Simulation summary

formula & space group & case & method & remark & result \\
\hline
magnesium rhenium carbide (Mg$_{7}$ReC$_{12}$) & P1 & middle pair & DFT (PBEsol) & - & theoretical energy separation between the highest filled and lowest empty states 0.000 eV \\
Ga$_{4}$In$_{4}$Se$_{7}$Te & P1 & neutral Te antisite on the In site (site 4 of 4), 32-atom cell & DFT (LDA) & - & theoretical energy separation between the highest filled and lowest empty states 0.044 eV \\
zirconium titanium sulfide (Zr$_{2}$TiS$_{6}$) & P$\bar{3}$m1 & neutral Ti vacancy, 36-atom cell & DFT (LDA) & doubtful: the moment doesn't fit the electron count, so bands are partly filled on this k-mesh & theoretical energy separation between the highest filled and lowest empty states 0.000 eV \\
Y3ScO6 & R-3 & Au substituting for Sc (site 1 of 2), 1 in 4 & DD-PBE0 & - & theoretical energy separation between the highest filled and lowest empty states 3.265 eV; net spin magnetisation per cell 2 μB; maximum local spin moment 0.947 μB \\
HfGe$_{4}$SiN$_{8}$ & R3m & neutral Ge vacancy (4-fold site), 28-atom cell & AM05 & - & theoretical energy separation between the highest filled and lowest empty states 0.000 eV \\
indium gallium aluminum antimonide (InGa$_{2}$AlSb$_{4}$) & P$\bar{4}$2m & neutral In vacancy, 32-atom cell & HLE17 & - & theoretical energy separation between the highest filled and lowest empty states 0.000 eV \\
molybdenum selenide (Mo$_{3}$Se$_{4}$) & R$\bar{3}$ & Au at the Mo position, 1 in 12 & hybrid DFT (HSE06) & - & theoretical energy separation between the highest filled and lowest empty states 0.000 eV \\
lithium barium gallium sulfide (LiBa$_{2}$GaS$_{4}$) & P2$_{1}$/m & Br at the S position (site 1 of 3), 1 in 16 & DD-PBE0 & - & theoretical energy separation between the highest filled and lowest empty states 1.641 eV; net spin magnetisation per cell 1 μB; maximum local spin moment 0.283 μB \\
Sr3BeN2O & P4/mmm & Ga substituting for Be, 1 in 4 & hybrid DFT (HSE06) & - & theoretical energy separation between the highest filled and lowest empty states 0.000 eV \\
silver mercury tin sulfide (Ag$_{2}$HgSnS$_{4}$) & Pmn2$_{1}$ & Cl at the S position (site 2 of 3), 1 in 16 & DFT (PBEsol) & - & theoretical energy separation between the highest filled and lowest empty states 0.000 eV \\
Mo$_{2}$KO$_{2}$Cl$_{7}$ & C2/c & S at the Cl position (site 4 of 4), 1 in 14 & WC & - & theoretical energy separation between the highest filled and lowest empty states 0.729 eV \\
tantalum niobium nitride (Ta$_{5}$Nb$_{2}$N$_{7}$) & P$\bar{6}$m2 & - & BEEF-vdW & - & theoretical energy separation between the highest filled and lowest empty states 0.000 eV \\
tantalum niobium vanadium nitride (Ta$_{2}$NbVN$_{4}$) & P$\bar{6}$m2 & Fe at the vanadium position, 1 in 4 & WC & doubtful: the moment doesn't fit the electron count, so bands are partly filled on this k-mesh & theoretical energy separation between the highest filled and lowest empty states 0.000 eV \\
GeS$_{2}$ & P4$_{2}$/nmc & C at the Ge position, 1 in 8 & rVV10 & - & theoretical energy separation between the highest filled and lowest empty states 0.142 eV \\
tantalum zinc nitride (Ta$_{3}$Zn$_{2}$N) & P4$_{1}$32 & - & vdW-DF3-opt2 & - & theoretical energy separation between the highest filled and lowest empty states 0.000 eV \\
Al$_{6}$BAs$_{7}$ & R3m & Pb at the Al position (site 2 of 6), 1 in 24 & DFT (LDA) & - & theoretical energy separation between the highest filled and lowest empty states 0.000 eV \\